DFT results

| Compound | Symmetry | Functional | Calculated energy band gap [eV] |
|---|---|---|---|
| hexagonal SrGa2P2 | P6_3/mmc, hexagonal | HSE06 hybrid DFT | 0.64 |